Computed values

At the vdW-DF-cx level, the (0 1 0) face of orthorhombic NbTi3 (space group Amm2, #38) (7.9 Å thick) (remark: doubtful: it includes the strain energy of another functional's geometry) shows a γ_surf of 2.3 J m-2.
At the PBEsol level, the (1 1 0) face of monoclinic AlMg3Zn (space group C2/m, #12) (8.3 Å thick) shows a γ_surf of 0.8 J m-2.
At the MEAM (force field) level, the (1 0 0) face of tetragonal Ca4Mg (space group I4/m, #87) (9.6 Å thick) shows a γ_surf of 0.5 J m-2.
According to PET-MAD-S 1.6 (machine-learned potential), the (0 0 1) face of tetragonal HgP2 (space group P43212, #96) (4.9 Å thick) has a γ_surf of 0.4 J m-2.
At the optB88-vdW level, the (1 0 0) face of tetragonal CsNbTe4Tl2 (space group I-42m, #121) (16.4 Å thick) (remark: doubtful: it includes the strain energy of another functional's geometry) shows a γ_surf of 0.3 J m-2.
At the HSE06 level, the (1 0 1) face of tetragonal Ag2Ca3 (space group P4/mbm, #127) (11.4 Å thick) (remark: doubtful: it includes the strain energy of another functional's geometry) shows a γ_surf of 0.7 J m-2.
According to r2SCAN, the (0 1 0) face of monoclinic CoNi2 (space group C2/c, #15) (11.0 Å thick) has a γ_surf of 2.6 J m-2.
According to HSE06, the (1 0 0) face of tetragonal Cd2P4SiSn (space group I-4, #82) (8.6 Å thick) has a γ_surf of 0.9 J m-2.
According to SevenNet-l3i5 (machine-learned potential), the (010) surface of K2PdF3Br (space group Amm2) (9.9 Å film) has a γ_surf of 0.3 J m-2.
At the HSE06 level, the (1 0 0) face of orthorhombic GaPd2Sr2 (space group Fdd2, #43) (7.6 Å thick) (remark: doubtful: it includes the strain energy of another functional's geometry) shows a γ_surf of 0.9 J m-2.
At the mBEEF level, the (100) surface of BaInGa2Ge (space group C2) (7.2 Å film) (remark: doubtful: it includes the strain energy of another functional's geometry) shows a γ_surf of 0.5 J m-2.
According to EAM (force field), the (11-20) face of trigonal AgAl4Cu (space group P3m1, #156) (7.1 Å thick) has a γ_surf of 1.2 J m-2.